formula, case, method, remark, ¹⁷O quadrupole coupling constant (C_Q) [MHz], quadrupolar asymmetry
low-density amorphous InGaZnO4 (5.24 g/cm³), "O atom (bonded to 2 Ga and 1 Zn; 3.64 Å from the defect) at interstitial H (charge +1; as a hydroxyl; nearest metals Ga at 2.3 Å, Zn at 2.6 Å, Zn at 2.8 Å, Ga at 3.3 Å and In at 3.5 Å)", DFT (r2SCAN), such values missed their lab check; a learned potential made the glass, 5.12, 0.66